PBE+D3(BJ) run on tetragonal BiNaO2 [P4mm, tetragonal] finished: calculated minimum vertical band gap = 1.283 eV
DFT-LDA run on tetragonal ordered In0.25Ga0.25Al0.5N [P-42m, tetragonal], uniaxial [001] strain of +0.8% finished: calculated minimum vertical band gap = 1.951 eV